DFT results

the gas-phase dissociative electron attachment e⁻ + Nb(O)H → NbH + O⁻ by B2GP-PLYP-D3(BJ)//ωB97X-D3(BJ) (remark: not checked against measurements) => thermochemical reaction threshold ΔE(0 K) 6.42 eV
gas-phase dissociative electron attachment e⁻ + 4-ClC6H4NH2 → C6H5ClN (SMILES [NH]c1ccc(Cl)cc1) + H⁻, parent molecule: 4-chloroaniline by B2GP-PLYP-D3(BJ)//ωB97X-D3(BJ) (remark: not checked against measurements; spin-contaminated) => thermochemical reaction threshold ΔE(0 K) 3.47 eV
gas-phase dissociative electron attachment e⁻ + Zn(tBu) → Zn + tBu⁻ by CCSD(T)//ωB97X-D3(BJ) (remark: not checked against measurements) => thermochemical reaction threshold ΔE(0 K) 0.45 eV
NH2⁻ formation from GeH2(NH2)2 by gas-phase DEA with loss of neutral GeH2(NH2) by CCSD(T)//ωB97X-D3(BJ) (remark: not checked against measurements) => thermochemical reaction threshold ΔE(0 K) 2.92 eV
gas-phase ion-pair formation e⁻ + YCl2(SMe) → YCl(SMe)⁺ + Cl⁻ + e⁻ by PBE0-D3(BJ)//ωB97X-D3(BJ) (remark: not checked against measurements) => thermochemical reaction threshold ΔE(0 K) 7.86 eV
gas-phase dissociative ionization e⁻ + WF6(SMe2) → WF5(SMe2)⁺ + F + 2 e⁻ by r2SCAN-D4//ωB97X-D3(BJ) (remark: not checked against measurements) => thermochemical reaction threshold ΔE(0 K) 11.84 eV
gas-phase electron-impact dissociative ionization e + ClNO → NO⁺ + Cl + 2e by PBE0-D3(BJ)//ωB97X-D3(BJ) (remark: not checked against measurements) => thermochemical reaction threshold ΔE(0 K) 11.24 eV
gas-phase dissociative ionization e⁻ + SnH(OMe)2 → Sn(OMe)2⁺ (rearranged) + H + 2 e⁻ by B2GP-PLYP-D3(BJ)//ωB97X-D3(BJ) (remark: not checked against measurements) => thermochemical reaction threshold ΔE(0 K) 9.11 eV
gas-phase dissociative electron attachment e⁻ + Mo(EtCp)(CO)(NO) → Mo(CO)(NO)⁻ + EtCp by B2GP-PLYP-D3(BJ)//ωB97X-D3(BJ) (remark: not checked against measurements) => thermochemical reaction threshold ΔE(0 K) 3.74 eV
gas-phase dissociative ionization e⁻ + Hf(NH2)2(NMe2) → Hf(NH2)2⁺ + NMe2 + 2 e⁻ by PBE0-D3(BJ)//ωB97X-D3(BJ) (remark: not checked against measurements) => thermochemical reaction threshold ΔE(0 K) 9.95 eV
appearance of F⁺ from gaseous CHFBr under electron impact (co-products: CHBr + 2 e⁻) by PBE0-D3(BJ)//ωB97X-D3(BJ) (remark: not checked against measurements; a ground state's spin is unsure) => thermochemical reaction threshold ΔE(0 K) 22.47 eV
the gas-phase dissociative ionization e⁻ + SiF4(py) → SiF3(py)⁺ + F + 2 e⁻, py: pyridine by ωB97M-V//ωB97X-D3(BJ) (remark: not checked against measurements) => thermochemical reaction threshold ΔE(0 K) 11.46 eV
electron-impact cracking of GeF2(OH) gas to GeF2⁺ + OH + 2e⁻ by B2GP-PLYP-D3(BJ)//ωB97X-D3(BJ) (remark: not checked against measurements) => thermochemical reaction threshold ΔE(0 K) 13.44 eV
reaction BiH3(g) + e⁻ → BiH2⁻(g) + H(g) by B2GP-PLYP-D3(BJ)//ωB97X-D3(BJ) (remark: not checked against measurements) => thermochemical reaction threshold ΔE(0 K) 1.17 eV
the gas-phase dissociative ionization e⁻ + RhCp(PF3) → RhCp⁺ + PF3 + 2 e⁻ by ωB97M-V//ωB97X-D3(BJ) (remark: not checked against measurements; a ground state's spin is unsure) => thermochemical reaction threshold ΔE(0 K) 8.32 eV
the gas-phase dissociative ionization e⁻ + n-C3F7 → CF3CF2CF + F⁺ + 2 e⁻, parent molecule: heptafluoropropyl radical by PBE0-D3(BJ)//ωB97X-D3(BJ) (remark: not checked against measurements) => thermochemical reaction threshold ΔE(0 K) 22.45 eV
gas-phase dissociative electron attachment e⁻ + Mo(NtBu)F2 → Mo(NtBu)F + F⁻ by B2GP-PLYP-D3(BJ)//ωB97X-D3(BJ) (remark: not checked against measurements) => thermochemical reaction threshold ΔE(0 K) 1.96 eV
the gas-phase dissociative ionization e⁻ + SiH3Br → SiH3⁺ + Br + 2 e⁻ by PBE0-D3(BJ)//ωB97X-D3(BJ) (remark: not checked against measurements) => thermochemical reaction threshold ΔE(0 K) 12.08 eV
appearance of Cl⁺ from gaseous CHClI under electron impact (co-products: CHI + 2 e⁻) by CCSD(T)//ωB97X-D3(BJ) (remark: not checked against measurements; a ground state's spin is unsure; spin-contaminated) => thermochemical reaction threshold ΔE(0 K) 16.53 eV
the gas-phase ion-pair formation e⁻ + ZrFCl3 → ZrFCl2⁺ + Cl⁻ + e⁻ by ωB97M-V//ωB97X-D3(BJ) (remark: not checked against measurements) => thermochemical reaction threshold ΔE(0 K) 9.24 eV
gas-phase dissociative ionization e⁻ + SiCpMe → SiMe⁺ + Cp + 2 e⁻ by ωB97M-V//ωB97X-D3(BJ) (remark: not checked against measurements) => thermochemical reaction threshold ΔE(0 K) 9.85 eV
gas-phase dissociative ionization e⁻ + AlMeBr2 → AlMeBr⁺ + Br + 2 e⁻ by ωB97M-V//ωB97X-D3(BJ) (remark: not checked against measurements) => thermochemical reaction threshold ΔE(0 K) 11.10 eV
the gas-phase dissociative ionization e⁻ + InH2I → InHI⁺ + H + 2 e⁻ by r2SCAN-D4//ωB97X-D3(BJ) (remark: not checked against measurements) => thermochemical reaction threshold ΔE(0 K) 9.91 eV
reaction IrCl2(g) + e⁻ → IrCl⁻(g) + Cl(g) by B2GP-PLYP-D3(BJ)//ωB97X-D3(BJ) (remark: not checked against measurements; a ground state's spin is unsure) => thermochemical reaction threshold ΔE(0 K) 2.03 eV
gas-phase dissociative ionization e⁻ + CH2tBu → Me2C=CH2 + CH3⁺ + 2 e⁻, parent molecule: neopentyl radical by PBE0-D3(BJ)//ωB97X-D3(BJ) (remark: not checked against measurements) => thermochemical reaction threshold ΔE(0 K) 10.92 eV
the gas-phase dissociative electron attachment e⁻ + Mg(NMe2)2 → Mg(NMe2)⁻ + NMe2 by B2GP-PLYP-D3(BJ)//ωB97X-D3(BJ) (remark: not checked against measurements) => thermochemical reaction threshold ΔE(0 K) 1.76 eV
gas-phase ion-pair formation e⁻ + SiHMeCl2 → SiHCl2⁻ + CH3⁺ + e⁻ by r2SCAN-D4//ωB97X-D3(BJ) (remark: not checked against measurements) => thermochemical reaction threshold ΔE(0 K) 11.65 eV
PF3⁻ formation from Ru(PF3)4 by gas-phase DEA with loss of neutral Ru(PF3)3 by r2SCAN-D4//ωB97X-D3(BJ) (remark: not checked against measurements; a ground state's spin is unsure) => thermochemical reaction threshold ΔE(0 K) 2.10 eV
gas-phase dissociative ionization e⁻ + SiH2(tBu) → SiH(tBu) + H⁺ + 2 e⁻ by B2GP-PLYP-D3(BJ)//ωB97X-D3(BJ) (remark: not checked against measurements) => thermochemical reaction threshold ΔE(0 K) 16.50 eV
electron-impact ion-pair formation from gas-phase RuI2(CO)3 producing RuI2(CO)2⁻ and CO⁺ by B2GP-PLYP-D3(BJ)//ωB97X-D3(BJ) (remark: not checked against measurements) => thermochemical reaction threshold ΔE(0 K) 12.23 eV
electron-attachment-induced cleavage of vapor-phase WF2(NH2) into neutral WF(NH2) and the atomic fluorine anion by CCSD(T)//ωB97X-D3(BJ) (remark: not checked against measurements; a ground state's spin is unsure) => thermochemical reaction threshold ΔE(0 K) 2.40 eV
the gas-phase dissociative electron attachment e⁻ + MoOCl(NEt2) → MoO(NEt2) + Cl⁻ by PBE0-D3(BJ)//ωB97X-D3(BJ) (remark: not checked against measurements; a ground state's spin is unsure) => thermochemical reaction threshold ΔE(0 K) 0.90 eV